First-principles data

α-cristobalite SiO2(101) with 4.9 F per nm², etch step (*O)SiF3 + ClF3(g) → *OClF2 + SiF4(g) (ClF3 breaking the last Si-O back bond; once the site has reacted with 2 HF), 1.63 nm² cell by HSE06-D3(BJ)//r2SCAN+rVV10 with a CCSD(T) cluster correction (remark: not checked against measurements; a better way to the gas may need less; other bonds change too) => desorption energy of the gas-phase product 0.24 eV
Si(100)-(2×1), with one F on each dimer atom, etch step (*Si)2(*SiF)SiF → the surface without it + SiF2(g) (SiF2 leaving, with its neighbour's F; doped with P; P in place of a subsurface Si, two bonds from the site), 1.18 nm² cell by RPBE//r2SCAN+rVV10 (remark: r2SCAN+rVV10 missed its lab check on desorption; for the first to leave a perfect terrace; for very heavy doping, and the dopant's effect is uncertain by about 0.1 eV) => desorption energy of the gas-phase product -0.15 eV